Task: estimate the r²SCAN result for Ba2NiCuAs2 [No. 187].
Answer: electronic density of states near the Fermi level (within about 0.2 eV) 0.516 states/eV per atom

Q: What does PBE0 give for InGaB2As4 [No. 1]?
A: The calculated minimum vertical band gap is 1.575 eV.

Task: estimate the r2SCAN+rVV10 result for Pd8Cu [I4/mmm].
Answer: electronic density of states near the Fermi level (within about 0.2 eV) 1.474 states/eV per atom

Task: estimate the HSE06+D3(BJ) result for V2TiReS8 [Pm] (remark: doubtful: it includes the strain energy of another functional's geometry).
Answer: energy per atom referenced to the Pmm2-ordered phase with 57% unlike pairs 18.87 meV per atom

Q: What does PBEsol+DMFT give for Pd3Ni5 [Cmmm]?
A: The calculated energy gap is 0.00 eV.

Task: estimate the HSE result for TaCo2Al5 [No. 139].
Answer: elastic constant C33 283.0 GPa, elastic constant C44 121.0 GPa, ν (Hill average) 0.201, speed of sound (longitudinal, polycrystalline) 6.947 km s⁻¹, polycrystalline shear wave velocity 4.251 km s⁻¹ and ΘD (elastic) 587.9 K

Task: estimate the GGA-PBEsol result for L12 Cu3Ag.
Answer: bulk modulus B 149 GPa

Task: estimate the MS-B86bl result for Al4N3P [No. 8].
Answer: volume per atom 12.8 Å^3/atom

Task: estimate the r2SCAN0 result for Ag4Cd2SnGeS8 [Pm] (at 4.5 GPa).
Answer: calculated minimum vertical band gap 2.654 eV

Task: estimate the BEEF-vdW result for TlLuTe2 [No. 194].
Answer: softest optical mode frequency at q = 0 (negative if unstable) 31.67 cm-1

Q: What does WC give for magnesium orthogermanate [No. 227] (remark: doubtful)?
A: The reciprocal of the direction-averaged inverse hole effective mass is 0.878 m0.

Task: estimate the SOGGA11-X result for ZnGa2S4 [P-3m1] (at 8 GPa).
Answer: calculated minimum vertical band gap 3.963 eV

Q: What does r²SCAN give for Hf4MgC2As [P-6m2] (-0.8% uniaxial strain along [0001])?
A: The average transverse strain is 0.180 %.

Q: What does OFR2 give for RuCo2PdNi4 [No. 47] (remark: doubtful: it includes the strain energy of another functional's geometry)?
A: The formation energy is 0.10 eV atom⁻¹.

Q: What does r²SCAN give for stannite Cu2CdSiTe4 [No. 121] (remark: doubtful)?
A: The effective mass of electrons is 0.09 m0.

Q: What does HSE12s give for A15 triniobium tin [No. 223]?
A: The calculated energy gap is 0.00 eV.
As measured, it has a band gap of 0 eV (A15, a metal, no gap).

Task: estimate the TPSS result for NbV3CN3 [No. 156] (at the lattice parameters of NbMo3CN3) (remark: doubtful: the cells may be in different spin or electronic states, so their differences needn't come from the stated change).
Answer: electronic density of states near the Fermi level (within about 0.2 eV) 0.724 states/eV per atom

Q: What does r²SCAN give for AlYZn2 [No. 225]?
A: The ν (Hill average) is 0.374, the speed of sound (longitudinal, polycrystalline) is 4.401 km s⁻¹, the polycrystalline shear wave velocity is 1.975 km s⁻¹ and the ΘD (elastic) is 252.6 K.

Task: estimate the r2SCAN+D3(BJ) result for Zr2SnS6 [P-3m1] (-3.6% biaxial strain in the (0001) plane).
Answer: calculated minimum vertical band gap 1.621 eV

Task: estimate the HSE result for CsLaCdTe3 [No. 63].
Answer: calculated minimum vertical band gap 2.485 eV

Q: What does r²SCAN give for La2Lu2In2O [I4/mmm]?
A: The elastic constant C33 is 105.0 GPa, the elastic constant C44 is 29.75 GPa, the ν (Hill average) is 0.234, the speed of sound (longitudinal, polycrystalline) is 3.860 km s⁻¹, the polycrystalline shear wave velocity is 2.274 km s⁻¹ and the ΘD (elastic) is 251.9 K.

Task: estimate the HISS result for MnPtFe4 [No. 65].
Answer: calculated energy gap 0.00 eV

Task: estimate the GGA-PBEsol result for LuCu6N8 [No. 225].
Answer: volume per atom 12.4 Å^3/atom

Task: estimate the GGA-PBEsol result for MgGeAl2In2O8 [No. 8].
Answer: volume per atom 11.4 Å^3/atom